The recoil ejection of HfF3 from the surface of fluorinated m-HfO2(001) (7.6 bridging F nm⁻²), further modified with 0.9 nm⁻² of O each replaced by 2 F (whole HfF3 group kicked away from the surface along its normal, ligands shared with neighbours included, 4 Hf-O and 3 F-Hf surface bonds, Hf 2.30 Å below the topmost atom, 1.06 nm² slab cell at 0 K) was studied in r2SCAN molecular dynamics (remark: not checked against measurements), where its residual outward E_trans of escaped HfF3O (est., E_recoil = 24.61 eV) equals 1.86 eV.
Within rev-vdW-DF2, the band of the O-H stretch of hydrogen-bonded OH bonded to Hf and Si (one mode per cell) at the reacting site before the step O-HfCl3* + H → O-HfCl2* + HCl (earlier: HfCl4 binds at O-H and loses Cl as HCl) on α-cristobalite SiO2(101) with a single-silanol density of 4.9 nm⁻² (1.6 nm² supercell) (remark: not checked against measurements) is found to have an IR intensity per cell from the dynamic dipole normal to the surface of 0.7 km/mol.